{"formula": "alpha-BeO", "case": "-1% uniaxial strain parallel to [1-100]", "xc": "SG4", "remark": "without LO-TO splitting", "highest zone-center phonon frequency [cm-1]": 875, "expt.": "unstrained BeO (bromellite, P63mc): highest zone-centre phonon = 1097 cm⁻¹ (Raman)"}
{"formula": "CuYGeS4", "sg": "I-4", "xc": "GGA-PBEsol", "remark": "without LO-TO splitting", "highest zone-center phonon frequency [cm-1]": 393}
{"formula": "SrLuZn2Ga2", "sg": "P-3m1", "xc": "GGA-PBEsol", "bulk modulus [GPa]": 60}
{"formula": "GeSe", "sg": "R-3m", "case": "+1.2% [1-100]/[11-20] shear strain", "xc": "r2SCAN+rVV10", "mean distance to the nearest neighbour [Å]": 2.538, "shortest distance from Se to its first shell of neighbours [Å]": 2.538, "longest distance from Se to its first shell of neighbours [Å]": 2.557}
{"formula": "La2Rh3Ni", "sg": "R-3m", "xc": "GGA-PBEsol", "resistivity times mean free path, ρλ (in the basal plane) [10⁻¹⁶ Ω m²]": 17.17, "resistivity times mean free path, ρλ (along c) [10⁻¹⁶ Ω m²]": 17.90, "Poisson's ratio (Hill average)": 0.359, "longitudinal speed of sound in a polycrystal [km/s]": 4.496, "transverse speed of sound in a polycrystal [km/s]": 2.111, "elastic Debye temperature [K]": 272.4}
{"formula": "Li2AgSn", "sg": "Fm-3m", "case": "lattice fixed to that of Rh2AgSn", "xc": "HSE", "theoretical band gap [eV]": 0.00}
{"formula": "BaCdS2O8", "sg": "R-3", "xc": "GGA-PBEsol", "lowest optical phonon at the zone centre (negative if imaginary) [cm⁻¹]": 79.13, "mean electronic relative permittivity": 3.017, "long-wavelength refractive index (mean over directions)": 1.737, "birefringence (extraordinary less ordinary index)": -0.019}
{"formula": "GaAlIn3BAs6", "sg": "Cm", "xc": "DFT-LDA", "remark": "doubtful: it includes the strain energy of another functional's geometry", "formation energy [eV/atom]": -0.12}
{"formula": "Ag2HgSnS3Se", "sg": "Cm", "xc": "LAK", "volume [Å³/atom]": 27.1}
{"formula": "CdZn4S3Te2", "sg": "R3m", "case": "-1.5% biaxial strain in the (11-20) plane", "xc": "PET-OMAD-S (machine-learned potential)", "volume [Å³/atom]": 23.3}
{"formula": "ZnPbF6", "sg": "R-3", "case": "+3% uniaxial strain parallel to [1-100]", "xc": "GGA-PBEsol", "remark": "without LO-TO splitting", "highest zone-center phonon frequency [cm-1]": 524}
{"formula": "NiAlP", "sg": "F-43m", "xc": "SCAN", "volume [Å³/atom]": 13.2}